DFT results

## Ta-Mo compound Ta6Mo in C2/m
GGA-PBE results
density of states within about 0.2 eV of the Fermi level: 1.081 states/eV per atom

## CuPt-type InGaAs2, neutral As vacancy defect (next to 1 Ga and 3 In), 28-atom supercell, elemental reference states
PET-OMAD-S (machine-learned potential) results
formation energy: 1.68 eV

## AlCl3 in C2/m, sheet, 3 layers
PBE+D3(BJ) results
calculated band gap: 5.26 eV

## 2H-WSSe, nanosheet, 3-layer-thick film
r2SCAN+D3(BJ) results
cleavage energy: 0.54 J/m2